Calculated properties

A Ga atom (bonded to 4 O at 1.82 to 1.87 Å) in a-InGaZnO4 (low density, 4.75 g/cc) (pristine, quenched model 4) was studied in LAK on r2SCAN geometries (remark: such values missed their lab check; a learned potential made the glass), where its ⁷¹Ga quadrupolar coupling constant C_Q equals 10.3 MHz.